{"compound": "Ag2In2SnSb", "space_group": "P-4m2, No. 115", "method": "GGA-PBEsol", "lowest optical phonon frequency at Γ (imaginary shown as negative) [cm-1]": 39.55}
{"compound": "RbLiWO4", "space_group": "I-4, No. 82", "system": "under uniaxial strain of -3.6% in the [001] direction, other dimensions fixed", "method": "GGA-PBEsol", "lowest optical phonon frequency at Γ (imaginary shown as negative) [cm-1]": 80.99}
{"compound": "CsRbThPbS4", "space_group": "P2/m", "method": "GGA-PBEsol", "εs": 17.4}
{"compound": "B2Se2ClF", "space_group": "Amm2, No. 38", "method": "GGA-PBEsol", "computed energy gap [eV]": 2.16}
{"compound": "RbCaCO3F", "space_group": "P-6m2, No. 187", "system": "lattice fixed to that of RbSrCO3F", "method": "HISS+SOC", "computed energy gap [eV]": 6.70}
{"compound": "ZrTa2Nb3", "space_group": "P4/mmm, No. 123", "method": "GGA-PBEsol", "electron-phonon resistivity at 300 K [micro-ohm cm]": 39.9}
{"compound": "BeCdZn2S4", "space_group": "R3m", "system": "-1.5% biaxial strain in the (0001) plane", "method": "r²SCAN", "V/N [Å³ per atom]": 19.2}
{"compound": "ordered Sn0.125Ge0.25Si0.625", "space_group": "P-42m, No. 111", "system": "under uniaxial strain of +2% in the [001] direction, other dimensions fixed", "method": "GFN1-xTB (tight binding)", "strain energy per atom [meV atom⁻¹]": 3.303, "tension-positive uniaxial stress [GPa]": 2.207}
{"compound": "ScPtZn2", "space_group": "Fm-3m, No. 225", "method": "HSE", "computed energy gap [eV]": 0.00}
{"compound": "Al7As2Sb5", "space_group": "R3m, No. 160", "system": "+2% uniaxial deformation along [11-20]", "method": "PET-OMAD-S (machine-learned potential)", "strain energy per atom [meV atom⁻¹]": 2.580, "tension-positive uniaxial stress [GPa]": 1.503}
{"compound": "Ti4Co7Ni", "space_group": "P2/m, No. 10", "method": "TM", "remark": "doubtful: it includes the strain energy of another functional's geometry", "mixing enthalpy with respect to Fd-3m TiCo2 and Fd-3m TiNi2 [meV atom⁻¹]": 4.321}
{"compound": "Rb2SiSe3", "space_group": "P-1, No. 2", "method": "MACE-MPA-0 (machine-learned potential)", "remark": "doubtful", "V/N [Å³ per atom]": 34.7}
{"compound": "BaSr3Zn2", "space_group": "P4mm", "system": "+2% uniaxial strain along [001], other dimensions held", "method": "r²SCAN", "mean NN distance [Å]": 3.397, "minimum first-shell distance around Sr [Å]": 3.364, "maximum distance from Sr to its first-shell neighbors [Å]": 4.506}
{"compound": "ordered In0.5Ga0.5N", "space_group": "P-4m2, No. 115", "system": "under 20 GPa", "method": "r²SCAN", "V/N [Å³ per atom]": 12.2}
{"compound": "Nb3Ir5", "space_group": "Amm2, No. 38", "method": "r²SCAN", "DOS near EF (about ±0.2 eV) [states/eV per atom]": 0.610}
{"compound": "TiSe2", "space_group": "Pbcn", "system": "-2.4% biaxial strain in the (001) plane, other dimensions held", "method": "GGA-PBEsol", "remark": "doubtful", "DOS near EF (about ±0.4 eV) [states/eV per atom]": 0.385}
{"compound": "Ga2AlNP2", "space_group": "I-4m2, No. 119", "method": "PBEsol+D3(BJ)", "electron effective mass [m₀]": 0.15}
{"compound": "KHg2AlS4", "space_group": "I222, No. 23", "method": "RS-DDH", "computed smallest direct gap [eV]": 3.377}
{"compound": "zircon-type yttrium orthovanadate", "method": "RS-DDH", "computed energy gap [eV]": 5.06, "lab value": "band gap = 3.8 eV"}
{"compound": "Rb2MgZnSTe2", "space_group": "Cm, No. 8", "method": "TASK", "hole effective mass (harmonic mean over directions) [m₀]": 0.744}
{"compound": "ScHfCu4", "space_group": "P4/mmm, No. 123", "method": "AM05", "DOS near EF (about ±0.2 eV) [states/eV per atom]": 0.440}
{"compound": "V2Ni", "space_group": "Fmmm", "method": "PET-OMat-S (machine-learned potential)", "lowest optical phonon frequency at Γ (imaginary shown as negative) [cm-1]": 130.4}
{"compound": "BaSr2Zr3O9", "space_group": "P4/mmm", "method": "MACE-MPA-0+D3(BJ) (machine-learned potential)", "ΔHf [eV per atom]": -3.44}
{"compound": "sodium hexasulfide", "space_group": "Imm2, No. 44", "method": "HSE", "remark": "without LO-TO splitting", "highest phonon wavenumber at q = 0 (without LO–TO splitting) [cm-1]": 590}
{"compound": "Ba2MgSbO6", "space_group": "Fm-3m, No. 225", "method": "r²SCAN", "remark": "doubtful", "electron-phonon resistivity at 300 K [micro-ohm cm]": 50.6}
{"compound": "HfTi2N2", "space_group": "Immm, No. 71", "system": "under 5 GPa", "method": "HISS", "lowest optical phonon frequency at Γ (imaginary shown as negative) [cm-1]": 160.3}
{"compound": "KScO2", "space_group": "P6_3/mmc, No. 194", "method": "EV93", "computed energy gap [eV]": 4.05}
{"compound": "RuIr7", "space_group": "Fm-3m, No. 225", "method": "PBEsol+DMFT", "largest lasting magnetic moment of any d shell in the paramagnetic regime [μB]": 0.119, "highest instantaneous on-site magnetic moment of the d electrons [μB]": 1.572, "QP mass enhancement": 1.035}
{"compound": "ordered In0.5Al0.5P", "space_group": "P-4m2, No. 115", "system": "under 0.5 GPa", "method": "HSE", "V/N [Å³ per atom]": 22.8}
{"compound": "Zn6TiO8", "space_group": "Fm-3m", "system": "-0.75% uniaxial strain along [111]", "method": "GGA-PBEsol", "computed smallest direct gap [eV]": 1.425}
{"compound": "Ba4N2HBr", "space_group": "R-3m, No. 166", "system": "biaxially strained by -0.75% in the (0001) plane", "method": "r²SCAN", "εs": 50.2}
{"compound": "NaAg3TiSe4", "space_group": "P-43m, No. 215", "method": "GGA-PBEsol", "hole effective mass (harmonic mean over directions) [m₀]": 0.567, "shear modulus (VRH average) [GPa]": 7.62, "Hill-averaged Young's modulus [GPa]": 21.36, "C11 [GPa]": 57.04, "C12 [GPa]": 26.10}